According to DFT-PBEsol, a (010)-oriented ZrTiTe3 surface [P21/m] (t_film = 3.8 Å) has a γ_surf of 0.62 J m-2.
According to SevenNet-l3i5 (machine-learned potential), a (11-20)-oriented HfTeH2 surface [R3m] (t_film = 7.1 Å) has a γ_surf of 0.44 J m-2.
According to EAM (force field), a (010)-oriented AuAg3 surface [Cmcm] (t_film = 9.9 Å) has a γ_surf of 1.08 J m-2.
At the r2SCAN+D3(BJ)-ATM level, a (100)-oriented Sr2ScO3F surface [P4/nmm] (t_film = 4.0 Å) (remark: doubtful: it includes the strain energy of another functional's geometry) shows a γ_surf of 0.92 J m-2.
At the DFT-r2SCAN level, a (100)-oriented MgZn2S3 surface [Cmc21] (t_film = 5.8 Å) shows a γ_surf of 0.52 J m-2.
According to DFT-r2SCAN, a (10-10)-oriented TiIrPt surface [P63/mmc] (t_film = 11.3 Å) has a γ_surf of 2.10 J m-2.
According to r2SCAN+SOC, a (101)-oriented Nb5In surface [P4/mmm] (t_film = 9.6 Å) has a γ_surf of 2.22 J m-2.
At the DFT (LDA) level, a (10-11)-oriented Sr2CN2F2 surface [P-3m1] (t_film = 9.6 Å) shows a γ_surf of 0.46 J m-2.
At the HISS level, the (001) surface of KAuI4 [P21/c] (20.3 Å film) (remark: doubtful: it includes the strain energy of another functional's geometry) shows a γ_surf of 0.09 J m-2.
At the MACE-MPA-0 (machine-learned potential) level, a (010)-oriented ZrTaC2 surface [Pmmn] (t_film = 9.1 Å) shows a γ_surf of 1.96 J m-2.
At the r2SCAN-L level, a (100)-oriented Ca2Pd6Sb surface [C2/m] (t_film = 19.0 Å) (remark: doubtful: it includes the strain energy of another functional's geometry) shows a γ_surf of 1.08 J m-2.
At the DFT-PBEsol level, a (100)-oriented Cs2SnBr4I2 surface [I4/mmm] (t_film = 15.9 Å) shows a γ_surf of 0.08 J m-2.